L10 CoPd, +2% equibiaxial strain in (001) / DFT-PBEsol / volume: 13.0 A^3/atom